DFT results

According to DFT (PBE), TiZrN2 in P-6m2 has an energy of formation of -1.66 eV/atom.
At the RPBE level, Cu2MnSnSe2S2 in Fmm2 (1 + 1 superlattice) (remark: doubtful: it includes the strain energy of another functional's geometry) shows an energy of formation of -0.34 eV/atom.
According to MACE-MPA-0+D3(BJ) (machine-learned potential), Na₂O in Pn3̄m has an energy of formation of -1.10 eV/atom. Experiment gives Na2O (Fm-3m) a formation enthalpy of -414.22 kJ/mol (298.15 K).
According to BLYP, LaYAl2O6 in R-3 (2 + 2 superlattice) has an energy of formation of -3.48 eV/atom.